{"formula": "uncovered (110) face of tungsten", "case": "O atom (bonded to Mo, and to 2 W of the surface) of intact adsorbed MoO2Cl2, coverage 0.88 per nm²", "xc": "RPBE ΔSCF on r²SCAN+rVV10 geometries", "remark": "its lab check passed, but had no case like this; partly dissociated, with a bond stretched by over 18%; at best metastable, as a reacted form is lower", "core-level O 1s binding energy (from the Fermi level, calibrated to one measured line) [eV]": 530.30}
{"formula": "surface-hydroxylated m-HfO2(-111) (2.3 OH_t and 2.3 OH_br per nm²)", "case": "surface O atom (bonded to H and Hf, and to In of the adsorbate; 0.1 Å above the adsorbate-free surface's top heavy atom) beside intact adsorbed InMe3, coverage 0.76 per nm²", "xc": "PBEsol ΔSCF on r²SCAN+rVV10 geometries", "remark": "its lab check passed, but had no case like this", "core-level O 1s binding energy (from the vacuum level of the adsorbate-free surface, calibrated to one measured line) [eV]": 536.44, "core-level O 1s binding-energy shift (relative to the substrate's own line) [eV]": 1.10}
{"formula": "bare Mo(110)", "case": "O atom (bonded to C, and to Mo of the surface; accepting an H bond from O) of intact adsorbed acetylacetone (enol), coverage 0.89 per nm²", "xc": "PBEsol ΔSCF on r²SCAN+rVV10 geometries", "remark": "its lab check passed, but had no case like this", "core-level O 1s binding energy (from the Fermi level, calibrated to one measured line) [eV]": 531.34}
{"formula": "amorphous Al2O3 with 7.2 OH groups/nm²", "case": "surface O atom (bonded to 2 Al; 4.9 Å below the adsorbate-free surface's top heavy atom) beside reacted W(NtBu)2(NMe2)2 (turned into C12H31N4W (with H from the slab, on O)), coverage 0.45 per nm²", "xc": "r²SCAN ΔSCF on r²SCAN+rVV10 geometries", "remark": "its lab check passed, but had no case like this; one small patch, and a learned potential made the glass; the surface is metastable, as it has a lower form; other products may be lower", "core-level O 1s binding energy (from the vacuum level of the adsorbate-free surface, calibrated to one measured line) [eV]": 534.60, "core-level O 1s binding-energy shift (relative to the substrate's own line) [eV]": -1.43, "initial-state part of the O 1s shift (relative to the substrate's own line) [eV]": -1.31, "final-state (screening) part of the O 1s shift (relative to the substrate's own line) [eV]": -0.12}
{"formula": "bare (010) surface of NiSi (space group Pnma, b < a and b < c)", "case": "O atom (bonded to Mo, and to Si of the surface; one of 2 alike) of intact adsorbed MoO2Cl2, coverage 0.89 per nm²", "xc": "RPBE ΔSCF on r²SCAN+rVV10 geometries", "remark": "its lab check passed, but had no case like this; the thin slab distorts; the surface is metastable, as it has a lower form", "core-level O 1s binding energy (from the Fermi level, calibrated to one measured line) [eV]": 530.06}
{"formula": "uncovered (111) face of iridium", "case": "O atom (in C4CrO4; bonded to C; O-C 1.17 Å) of reacted Cr(CO)6 (split into C4CrO4 (on Ir) and 2 × CO (on Ir)), coverage 0.98 per nm²", "xc": "r²SCAN ΔSCF on r²SCAN+rVV10 geometries", "remark": "its lab check passed, but had no case like this; other products may be lower", "core-level O 1s binding energy (from the Fermi level, calibrated to one measured line) [eV]": 530.76}
{"formula": "Ru(0001) slab with an ordered (2×2) overlayer of O adatoms in threefold hcp positions (¼ monolayer)", "case": "O atom (bonded to H and C; donating an H bond to O) of intact adsorbed EtCOOH, coverage 0.99 per nm²", "xc": "r²SCAN ΔSCF on r²SCAN+rVV10 geometries", "remark": "its lab check passed, but had no case like this", "core-level O 1s binding energy (from the Fermi level, calibrated to one measured line) [eV]": 533.29}
{"formula": "hydroxylated α-cristobalite SiO2(101) (single silanols, 4.9 OH/nm²)", "case": "O atom (in C7H19HfN2O; bonded to C and Hf; accepting an H bond from O) of the adsorbed product of the step O-Hf(NEtMe)3* + MeOH → O-Hf(NEtMe)2(OMe)* + HNEtMe (earlier: Hf(NEtMe)4 binds at O-H and loses NEtMe as HNEtMe), coverage 0.61 per nm²", "xc": "PBEsol ΔSCF on r²SCAN+rVV10 geometries", "remark": "its lab check passed, but had no case like this; the product may have lower forms", "core-level O 1s binding energy (from the vacuum level of the adsorbate-free surface, calibrated to one measured line) [eV]": 536.89, "core-level O 1s binding-energy shift (relative to the substrate's own line) [eV]": -1.05}
{"formula": "clean rutile-TiO2(110) slab", "case": "surface O atom (bonded to 3 Ti; 2.5 Å below the surface's top heavy atom; one of 6 alike)", "xc": "r²SCAN ΔSCF on r²SCAN+rVV10 geometries", "core-level O 1s binding energy (from the vacuum level, calibrated to one measured line) [eV]": 535.43, "core-level O 1s binding-energy shift (relative to the substrate's own line) [eV]": -0.63, "initial-state part of the O 1s shift (relative to the substrate's own line) [eV]": -0.60, "final-state (screening) part of the O 1s shift (relative to the substrate's own line) [eV]": -0.03}
{"formula": "bare bixbyite In2O3(111)", "case": "surface O atom (bonded to H and 3 In; 0.1 Å above the adsorbate-free surface's top heavy atom) beside reacted acetic acid (split into C2H3O2 (on In) and H (on O)), coverage 0.56 per nm²", "xc": "PBEsol ΔSCF on r²SCAN+rVV10 geometries", "remark": "other products may be lower", "core-level O 1s binding energy (from the vacuum level of the adsorbate-free surface, calibrated to one measured line) [eV]": 537.15, "core-level O 1s binding-energy shift (relative to the substrate's own line) [eV]": 2.04}
{"formula": "TiN(001)/amorphous HfO2/TiN(001) with an excess of 5.2 O atoms nm⁻²", "case": "O atom (bonded to 3 Hf at 2.05 to 2.09 Å; 4.1 Å into the amorphous HfO2 from the electrode's outer plane) in a stack", "xc": "LAK ΔSCF on r²SCAN geometries", "remark": "atoms' shifts narrowly missed their lab check; one small model of the interface; the stack has a lower, rebuilt form; the oxide's binding energies are probably too high", "core-level O 1s binding energy (from the Fermi level, calibrated to one measured line) [eV]": 529.90}
{"formula": "amorphous SiO2 with a monoclinic HfO2(001) overlayer", "case": "mean line of the regular O atoms inside the monoclinic HfO2 in a stack", "xc": "HSE06 ΔSCF", "remark": "one small model of the interface", "core-level O 1s binding energy (from the valence band maximum of monoclinic HfO2, calibrated to one measured line) [eV]": 527.41}